Calculated properties

Compound; Case; Functional; Remark; Result
adsorbate-free Ru(0001); O atom (bonded to N, and to Ru of the surface) of intact adsorbed Co(CO)3(NO), adsorption density 0.99 nm⁻²; PBEsol ΔSCF on r2SCAN+rVV10 geometries; "its lab check passed, but had no case like this; partly dissociated, with a bond stretched by over 18%"; core-level O 1s binding energy (from the Fermi level, calibrated to one measured line) 530.81 eV
surface-hydroxylated (0001) α-Al2O3 (areal density of bridging OH = 15.3 nm⁻²); "surface O atom (bonded to H and 2 Al, and to Al of the adsorbate; donating 2 H bonds to O; 0.1 Å above the adsorbate-free surface's top heavy atom) beside the adsorbed product of the step O-AlMe(OiPr)* + O3 → O-AlMe(OCMe2-OOOH)* (earlier: AlMe2(OiPr) monomer binds at O-H and loses Me as CH4), adsorption density 0.73 nm⁻²"; r2SCAN ΔSCF on r2SCAN+rVV10 geometries; "its lab check passed, but had no case like this; the product may have lower forms"; "core-level O 1s binding energy (from the vacuum level of the adsorbate-free surface, calibrated to one measured line) 536.26 eV; core-level O 1s binding-energy shift (relative to the substrate's own line) 2.01 eV; initial-state part of the O 1s shift (relative to the substrate's own line) 1.42 eV; final-state (screening) part of the O 1s shift (relative to the substrate's own line) 0.59 eV"
amorphous SiO2 terminated with 2.1 OSiMe3 and 2.1 OH per nm²; "O atom (in C2H4O; bonded to C, and to Si of the surface) of reacted MeCHO (turned into C3H7O (with CH3 from the slab, on Si)), adsorption density 0.69 nm⁻²"; HSE06 ΔSCF on r2SCAN+rVV10 geometries; "its lab check passed, but had no case like this; one small patch, and a learned potential made the glass; the surface is metastable, as it has a lower form; other products may be lower"; "core-level O 1s binding energy (from the vacuum level of the adsorbate-free surface, calibrated to one measured line) 536.54 eV; core-level O 1s binding-energy shift (relative to the substrate's own line) -1.00 eV"
bare (111) surface of cubic bixbyite In2O3; "O atom (bonded to H and C, and to In of the surface; donating an H bond to O) of intact adsorbed MeOH, adsorption density 0.56 nm⁻²"; r2SCAN ΔSCF on r2SCAN+rVV10 geometries; -; "core-level O 1s binding energy (from the vacuum level of the adsorbate-free surface, calibrated to one measured line) 538.26 eV; core-level O 1s binding-energy shift (relative to the substrate's own line) 3.32 eV; initial-state part of the O 1s shift (relative to the substrate's own line) 1.45 eV; final-state (screening) part of the O 1s shift (relative to the substrate's own line) 1.87 eV"
a-Ta2O5 (4.7 OH/nm²); "O atom (in C2H6AlO; bonded to H and Al) of the adsorbed product of the step O-AlEt2* + H2O → O-AlEt(OH)* + C2H6 (earlier: AlEt3 monomer binds at O-H and loses Et as C2H6), adsorption density 0.79 nm⁻²"; PBEsol ΔSCF on r2SCAN+rVV10 geometries; "its lab check passed, but had no case like this; one small patch, and a learned potential made the glass; the surface is metastable, as it has a lower form; the product may have lower forms"; "core-level O 1s binding energy (from the vacuum level of the adsorbate-free surface, calibrated to one measured line) 535.14 eV; core-level O 1s binding-energy shift (relative to the substrate's own line) -0.20 eV"
hydroxyl-covered monoclinic HfO2(-111) with OH densities of 2.3 nm⁻² (terminal) and 2.3 nm⁻² (bridging); "O atom (in C11H19O2; bonded to C, and to Hf of the surface; accepting an H bond from O; one of 2 alike) of reacted 2,2,6,6-tetramethyl-3,5-heptanedione (enol) (split into C11H19O2 (on Hf) and H (on O)), adsorption density 0.57 nm⁻²"; r2SCAN ΔSCF on r2SCAN+rVV10 geometries; "its lab check passed, but had no case like this; other products may be lower"; "core-level O 1s binding energy (from the vacuum level of the adsorbate-free surface, calibrated to one measured line) 536.65 eV; core-level O 1s binding-energy shift (relative to the substrate's own line) 1.44 eV; initial-state part of the O 1s shift (relative to the substrate's own line) 0.79 eV; final-state (screening) part of the O 1s shift (relative to the substrate's own line) 0.65 eV"
surface-hydroxylated m-ZrO2(-111) (4.5 OH_br/nm²); O atom (bonded to N, and to Zr of the surface) of intact adsorbed N2O, adsorption density 0.75 nm⁻²; PBEsol ΔSCF on r2SCAN+rVV10 geometries; "its lab check passed, but had no case like this; less sure, as electrons probably drifted into a level that the hole pulls down"; "core-level O 1s binding energy (from the vacuum level of the adsorbate-free surface, calibrated to one measured line) 540.41 eV; core-level O 1s binding-energy shift (relative to the substrate's own line) 5.58 eV"
bare C54-TiSi2(001); O atom (bonded to C, and to Si and Ti of the surface) of intact adsorbed HCHO, coverage 0.64 per nm²; RPBE ΔSCF on r2SCAN+rVV10 geometries; "its lab check passed, but had no case like this; the thin slab distorts; the surface is metastable, as it has a lower form"; core-level O 1s binding energy (from the Fermi level, calibrated to one measured line) 531.90 eV
bare Cu(100); "O atom (bonded to C, and to Cu of the surface; accepting an H bond from O) of intact adsorbed hexafluoroacetylacetone (enol), coverage 0.99 per nm²"; RPBE ΔSCF on r2SCAN+rVV10 geometries; its lab check passed, but had no case like this; core-level O 1s binding energy (from the Fermi level, calibrated to one measured line) 530.70 eV
hydroxyl-covered wurtzite-type ZnO(0001) bearing 5.6 bridge-bonded OH groups per square nanometer; "O atom (in CH4GaO; bonded to H and Ga, and to Zn of the surface) of the adsorbed product of the step O-GaMe2* + H2O → O-GaMe(OH)* + CH4 (earlier: GaMe3 binds at O-H and loses Me as CH4), adsorption density 0.92 nm⁻²"; r2SCAN ΔSCF on r2SCAN+rVV10 geometries; "its lab check passed, but had no case like this; the slab has an unscreened polarization field; the slab's own field lowers the top's lines by roughly 0.2 eV against the substrate's; the product may have lower forms"; "core-level O 1s binding energy (from the vacuum level of the adsorbate-free surface, calibrated to one measured line) 535.05 eV; core-level O 1s binding-energy shift (relative to the substrate's own line) 1.77 eV; initial-state part of the O 1s shift (relative to the substrate's own line) 0.54 eV"
TiO2(001) (anatase, hydroxylated, terminal OH at 4.7 nm⁻²); "O atom (in C2H3O2; bonded to C; accepting 2 H bonds from O) of the adsorbed product of the step OH* + AcOH → OAc* + H2O, adsorption density 0.78 nm⁻²"; HSE06 ΔSCF on r2SCAN+rVV10 geometries; "the real surface's full reconstruction is left out; the product may have lower forms"; "core-level O 1s binding energy (from the vacuum level of the adsorbate-free surface, calibrated to one measured line) 537.33 eV; core-level O 1s binding-energy shift (relative to the substrate's own line) 1.57 eV"
Si(100)-(2×1), with one OH and one H on each dimer, and every OH on the same side of the row; "surface O atom (bonded to Si, and to Al of the adsorbate; 0.1 Å below the adsorbate-free surface's top heavy atom) beside reacted Al(NMe2)3 (turned into C6H19AlN3 (with H from the slab, on O)), coverage 0.85 per nm²"; r2SCAN ΔSCF on r2SCAN+rVV10 geometries; "its lab check passed, but had no case like this; the surface is metastable, as it has a lower form; other products may be lower"; core-level O 1s binding energy (from the vacuum level of the adsorbate-free surface, calibrated to one measured line) 534.96 eV